| Compound | Case | Method | Remark | Relative enthalpy at 298 K (vs. separated reactants) [kJ/mol] |
|---|---|---|---|---|
| reactant complex of the gas-phase ligand exchange Al(CH3CH(CH3)O)(CH3)2 + AlH3 → AlH(CH3CH(CH3)O)(CH3) + AlH2(CH3) | S = 0 | ωB97M-V//ωB97X-D3(BJ) | not checked against measurements | -188.3 |
| the product complex of the gas-phase silylation Co(acac)2 + SiH4 → Co(SiH3)(acac) + Hacac | quartet; Hacac: acetylacetone (enol), acac: acetylacetonate | r2SCAN-D4//ωB97X-D3(BJ) | not checked against measurements | 81.1 |
| the product complex of the gas-phase ligand exchange HfCl4 + Al(N(CH3)2)3 → Hf(N(CH3)2)Cl3 + Al(N(CH3)2)2Cl | singlet | r2SCAN-D4//ωB97X-D3(BJ) | not checked against measurements | -183.9 |
| reactant complex (RC) for SiCl$_3$(CH$_2$CH$_2$CH$_3$) + Si(OCH$_3$)(OSiH$_3$)$_3$ → SiCl$_2$(OCH$_3$)(CH$_2$CH$_2$CH$_3$) + SiCl(OSiH$_3$)$_3$ in the gas phase | singlet; second reactant: a molecular model of a methoxy group; surface modeled: silica | ωB97M-V//ωB97X-D3(BJ) | not checked against measurements | -27.7 |
| gas-phase HfF$_4$···AlH(CH$_3$)$_2$ adduct formed prior to ligand exchange to HfHF$_3$ and Al(CH$_3$)$_2$F | S = 0 | PBE0-D3(BJ)//ωB97X-D3(BJ) | not checked against measurements | -86.7 |
| reactant complex of the gas-phase insertion Al(CH3CH(CH3)O)(CH3)2 + SiH2 → Al(CH3CH(CH3)O)(SiH2CH3)(CH3) | S = 0 | PBE0-D3(BJ)//ωB97X-D3(BJ) | not checked against measurements | -80.8 |
| the product complex of the gas-phase protolysis ScCp3 + HI → ScCp2I + CpH | singlet | PBE0-D3(BJ)//ωB97X-D3(BJ) | not checked against measurements | -140.5 |
| gas-phase Zn(C$_2$H$_5$)$_2$···Al(CH$_3$)$_3$ adduct formed prior to ligand exchange to Zn(C$_2$H$_5$)(CH$_3$) and Al(C$_2$H$_5$)(CH$_3$)$_2$ | S = 0 | PW6B95-D3(BJ)//ωB97X-D3(BJ) | not checked against measurements | -44.9 |
| product complex (PC) for WF$_6$ + H$_2$O$_2$ → W(OOH)F$_5$ + HF (protolysis, gas phase) | S = 0 | PBE0-D3(BJ)//ωB97X-D3(BJ) | not checked against measurements | -17.5 |
| gas-phase VOCl$_3$···AlH$_3$ adduct formed prior to ligand exchange to VH(O)Cl$_2$ and AlH$_2$Cl | S = 0 | PW6B95-D3(BJ)//ωB97X-D3(BJ) | not checked against measurements | -74.8 |
| reactant complex of the gas-phase reaction Si(CH3)2(N(CH3)2)2 + cyclo[NHSiH2NHSiH2] → Si(CH3)2(N(CH3)2)(cyclo[NSiH2NHSiH2]) + HN(CH3)2 | singlet; second reactant: a molecular model of a silazane ring of two Si; surface modeled: silicon nitride | PBE0-D3(BJ)//ωB97X-D3(BJ) | not checked against measurements; a structure keeps a stray imaginary mode | -23.2 |
| reactant-side complex in the gas-phase protolytic ligand exchange PtCl2(CO)2 + HN(CH3)2 → Pt(N(CH3)2)Cl(CO)2 + HCl | singlet | r2SCAN-D4//ωB97X-D3(BJ) | not checked against measurements | -31.9 |
| the reactant complex of the gas-phase abstraction TiI4 + CH3 → TiI3 + CH3I | doublet | r2SCAN-D4//ωB97X-D3(BJ) | not checked against measurements | 2.6 |
| reactant complex of the gas-phase reaction Al(CH3CH(CH3)O)(CH3)2 + SiH3OH → Al(OSiH3)(CH3)2 + CH3CH(CH3)OH | singlet; second reactant: a molecular model of a lone silanol, in its smallest model; surface modeled: silica | PBE0-D3(BJ)//ωB97X-D3(BJ) | not checked against measurements | -72.3 |
| reactant complex (RC) of the protolysis InCl$_3$(g) + N$_2$H$_4$(g) → In(NH$_2$NH)Cl$_2$(g) + HCl(g) | S = 0 | ωB97M-V//ωB97X-D3(BJ) | not checked against measurements | -125.8 |
| the product complex of the gas-phase silylation Sc(MeCp)3 + SiH4 → Sc(MeCp)2(SiH3) + MeCpH | singlet; MeCpH: 1-methylcyclopentadiene | PBE0-D3(BJ)//ωB97X-D3(BJ) | not checked against measurements | 35.0 |